an O vacancy in amorphous In-Sn-Zn oxide (In:Sn:Zn = 1:1:1), mean over sites by DD-PBE0 + transition-state theory with r2SCAN prefactors (remark: a learned potential made the glass; not checked against measurements; only 9 of 24 sites gave a value; in r2SCAN it would probably ionise first at most sites; a larger cell would probably lower r2SCAN's barrier at most sites) => log₁₀ Γv (Γv in s⁻¹), minimum-barrier vacancy hop, charge 0, T = 100 °C -7.5, log₁₀ Γv (Γv in s⁻¹), minimum-barrier vacancy hop, charge 0, T = 250 °C -1.4, log₁₀ Γv (Γv in s⁻¹), minimum-barrier vacancy hop, charge 0, T = 400 °C 2.0
interstitial H in amorphous In-W oxide (In:W = 5:1), mean over sites by r2SCAN + transition-state theory (remark: a learned potential made the glass; not checked against measurements; in r2SCAN it would probably ionise first at some sites) => log10 rate constant (s⁻¹) at 100 °C for M–H → M′–H transfer over the lowest barrier, q = -1 4.1, log10 rate constant (s⁻¹) at 250 °C for M–H → M′–H transfer over the lowest barrier, q = -1 6.6, log10 rate constant (s⁻¹) at 400 °C for M–H → M′–H transfer over the lowest barrier, q = -1 8.0